DFT (PBEsol) predicts that Si substitution for Ti at the (113) TB of C54 TiSi$_{2}$ (one antisite atom per 0.72 nm², with a the shortest axis and c the longest) (remark: not checked against measurements; the antisite atom relaxes over 1 Å off that site) has a min E$_{seg}$ vs. substitutional solute in bulk TiSi$_{2}$ (E$_{seg}$ < 0: segregation favored) of -2.15 eV. r2SCAN meta-GGA predicts that P substituting for Ti at the coincidence interface of C54 TiSi2(001) with Si-terminated 3C-SiC(111) (substituting for Ti 1.0 Å from the interface plane, one solute atom per 0.59 nm², matched at 3:7 surface cells, rotated by 10.7°, SiC strained by 1.6% and 1%, with a the shortest axis and c the longest) (remark: not checked against measurements; an idealized interface, with no sites tried inside the SiC; the two sides sheared, so it depends on the coverage; the solute relaxes over 1 Å off that site) has a segregation energy from substitutional solution in the TiSi$_{2}$ bulk (negative when the solute is bound) of -2.91 eV. rev-vdW-DF2 gives Si substituting for Ti at the coincidence interface of C54 TiSi2(001) with two sheets of graphene (one antisite atom per 0.59 nm², matched at 1:4 surface cells, rotated by 0.1°, graphene strained by -2.8% and -3.4%, with a the shortest axis and c the longest) (remark: not checked against measurements; an idealized interface, with no sites tried inside the graphene; the antisite atom relaxes over 1 Å off that site) a min E$_{seg}$ vs. substitutional solute in bulk TiSi$_{2}$ (E$_{seg}$ < 0: segregation favored) of -2.57 eV. RPBE predicts that Si substituting for Ti at the metastable form of the coincidence interface of C54 TiSi2(001) with N-terminated TiN(111) (one antisite atom per 1.38 nm², matched at 7:19 surface cells, rotated by 4.2°, TiN strained by -3.1% and -3.6%, with a the shortest axis and c the longest) (remark: not checked against measurements; an idealized interface, with no sites tried inside the TiN; the clean interface may be only metastable) has a min E$_{seg}$ vs. substitutional solute in bulk TiSi$_{2}$ (E$_{seg}$ < 0: segregation favored) of -2.28 eV. r2SCAN meta-GGA gives substitutional S on the Si site at the coherent C54 TiSi$_{2}$(001)/O-terminated α-quartz SiO$_{2}$(0001) interface (substituting for Si 0.9 Å from the interface plane, one solute atom per 0.59 nm², matched at 1:1 surface cells, rotated by 0.1°, SiO2 strained by -2.9% and -3.4%, with a the shortest axis and c the longest) (remark: not checked against measurements; an idealized interface, with no sites tried inside the SiO2; the solute relaxes over 1 Å off that site) a segregation energy from substitutional solution in the TiSi$_{2}$ bulk (negative when the solute is bound) of -0.68 eV. DFT (PBEsol) predicts that Si substituting for Ti at the metastable form of the coincidence interface of C54 TiSi2(001) with N-terminated wurtzite AlN(000-1) (one antisite atom per 0.79 nm², matched at 4:9 surface cells, rotated by 0.1°, AlN strained by 2.5% and 1.9%, with a the shortest axis and c the longest) (remark: not checked against measurements; an idealized interface, with no sites tried inside the AlN; the clean interface may be only metastable; the antisite atom relaxes over 1 Å off that site) has a min E$_{seg}$ vs. substitutional solute in bulk TiSi$_{2}$ (E$_{seg}$ < 0: segregation favored) of -3.25 eV.